DFT results

1. PbS₄Zn₃ in P4̄3m: PBEsol+D3(BJ) calculated band gap 0.61 eV
2. Cs2Na2TiTe4 in C222: DFT (PBEsol) volume 41.1 Å³/atom